Simulation summary

Formula & Case & Functional & Remark & Result \\
\hline
sphalerite-type AlN with In and Y occupying 12.5% and 12.5% of the cation sublattice, respectively & fully relaxed Al$_{36}$In$_6$Y$_6$N$_{48}$ supercell, one special quasi-random structure & r²SCAN+rVV10 & - & volume per cation site 23.51 Å³ \\
Pca2₁ Hf$_{0.5}$Zr$_{0.5}$O$_2$ with 3.12% Ba on cation sites, compensated by vacancies on 1.56% of O sites & epitaxially strained to the (111) plane of the polar phase at +1% biaxial strain, in its own lowest-energy orientation, single Zr$_{16}$Hf$_{15}$BaO$_{63}$ SQS & r²SCAN+rVV10 & - & volume per cation site 34.21 Å³; mean in-plane stress (positive if tensile) 3.3 GPa \\
(B, Y) co-doped layered hexagonal AlN with 4.17% B and 4.17% Y on the cation sites, layers held flat & fully relaxed Al$_{44}$B$_2$Y$_2$N$_{48}$ supercell, one special quasi-random structure & r²SCAN+rVV10 & - & volume per cation site 19.81 Å³; c/a ratio 1.295 \\
Pca2₁ ZrO$_2$ with 6.25% In on cation sites, compensated by vacancies on 1.56% of O sites & film orientation (111), -2% biaxial strain, single quasi-random Zr$_{30}$In$_2$O$_{63}$ supercell, lowest unconstrained path located for switching 32 formula units & r²SCAN+rVV10 & - & volume per cation site (at the transition state) 33.64 Å³; calculated band gap (at the transition state) 3.92 eV \\
P42/nmc-phase HfO$_2$ whose cation sites are 6.25% La and whose O sites are 1.56% vacant, the vacancies compensating the dopant & epitaxially strained to the (111) plane of the polar phase at +3% biaxial strain, in its own lowest-energy orientation, single Hf$_{30}$La$_2$O$_{63}$ SQS & r²SCAN+rVV10 & the tetragonal cell is distorted, and is tetragonal only on average & volume per cation site 34.59 Å³; mean in-plane stress (positive if tensile) 2.6 GPa \\
wurtzite-type AlN doped with zinc on 4.17% of the cation sites and oxygen on 4.17% of the anion sites & zero external stress, single Al$_{46}$Zn$_2$N$_{46}$O$_2$ SQS cell, lowest-lying free (unconstrained) switching path found, 48-f.u. cell & r²SCAN+rVV10 & - & volume per cation site (at the transition state) 21.27 Å³; c/a ratio (at the transition state) 1.620; calculated band gap (at the transition state) 4.02 eV \\
wurtzite AlN with Mg on 8.33% of the cation sites and Hf on 8.33% of the cation sites & (0001) film at -1% biaxial strain, one quasi-random Al40Mg4Hf4N48 cell, lowest unconstrained path found for polarization reversal in 48 formula units & r²SCAN+rVV10 & - & volume per cation site (at the transition state) 21.83 Å³; c/a ratio (at the transition state) 1.630; calculated band gap (at the transition state) 2.79 eV \\
Pca2₁ ZrO$_2$ with an uncompensated oxygen-vacancy concentration of 1.56% of the O sublattice & (111) film at +2% biaxial strain, Zr32O63 cell, lowest unconstrained path found for polarization reversal in 32 formula units & r²SCAN+rVV10 & the saddle is unconfirmed & volume per cation site (at the transition state) 34.24 Å³; calculated band gap (at the transition state) 1.74 eV \\
(Mg, Ti) co-doped layered hexagonal GaN with 16.7% Mg and 16.7% Ti on the cation sites, layers held flat & wz (0001) in-plane lattice, ε$_∥$ = 0%, 1 SQS, Ga$_{32}$Mg$_8$Ti$_8$N$_{48}$ & r²SCAN+rVV10 & - & volume per cation site 21.65 Å³; c/a ratio 1.485; mean in-plane stress (positive if tensile) -21.5 GPa \\
polar orthorhombic ZrO$_2$ (space group Pca2_1) with 9.38% of the cations replaced by Y and 9.38% by V & fully relaxed at zero stress, one Zr$_{26}$Y$_3$V$_3$O$_{64}$ special quasirandom structure, uniform switching path that exchanges the polar and spacer layers & r²SCAN+rVV10 & the polar phase is strongly distorted & volume per cation site (at the transition state) 34.37 Å³; calculated band gap (at the transition state) 2.46 eV \\
antipolar Pbca-HfO$_2$ with 9.38% of the host cations replaced by scandium and 9.38% by phosphorus & fully relaxed Hf$_{26}$Sc$_3$P$_3$O$_{64}$ supercell, one special quasi-random structure & r²SCAN+rVV10 & - & volume per cation site 33.17 Å³ \\
antipolar orthorhombic (Pbca) HfO2 with Ca on 3.12% of the cation sites and Nb on 6.25% of the cation sites & stress-free, one quasi-random Hf29Nb2CaO64 cell & r²SCAN+rVV10 & - & volume per cation site 32.89 Å³ \\
polar orthorhombic (Pca21) HfO2 with Al on 6.25% of the cation sites, Gd on 6.25% of the cation sites and compensating vacancies on 3.12% of the O sites & stress-free, one quasi-random Hf28Al2Gd2O62 cell, lowest unconstrained path found for polarization reversal in 32 formula units & r²SCAN+rVV10 & the polar phase is strongly distorted; the saddle is unconfirmed; 4f levels left out & volume per cation site (at the transition state) 33.36 Å³; calculated band gap (at the transition state) 4.24 eV \\
wz-AlN:Ca,Zr with 8.33% Ca and 8.33% Zr as percentages of all cation sites & Al$_{40}$Ca$_4$Zr$_4$N$_{48}$ SQS (one configuration), (0001) film strained biaxially by -3%, homogeneous +P to -P or reverse switching through the layered hexagonal structure & r²SCAN+rVV10 & - & volume per cation site (at the transition state) 20.88 Å³; c/a ratio (at the transition state) 1.602; calculated band gap (at the transition state) 2.75 eV \\
Pca2₁ Hf$_{0.75}$Zr$_{0.25}$O$_2$ with 6.25% Sr on cation sites, compensated by vacancies on 3.12% of O sites & stress-free, single Hf$_{23}$Zr$_7$Sr$_2$O$_{62}$ special quasirandom structure, collective polarization reversal through the Pbcm intermediate with oxygen crossing the cation planes & r²SCAN+rVV10 & - & volume per cation site (at the transition state) 33.25 Å³; calculated band gap (at the transition state) 3.96 eV \\
h-BN-like bulk AlN (layers kept flat) with 6.25% of the cations replaced by Mg and 2.08% of the N atoms removed for charge compensation & fully relaxed Al$_{45}$Mg$_3$N$_{47}$ supercell, one special quasi-random structure & r²SCAN+rVV10 & - & volume per cation site 19.67 Å³; c/a ratio 1.246 \\